r2SCAN gives SrRhC2 (space group P4_1) a nearest neighbours (C–C) of 1.34 Å, a nearest neighbours (Rh–C) of 2.01 Å and a nearest neighbours (Sr–C) of 2.83 Å.
r2SCAN predicts that Rh2CuSi (space group Fm-3m) has a nearest neighbours (Rh–Cu) of 2.53 Å and a nearest neighbours (Rh–Si) of 2.53 Å.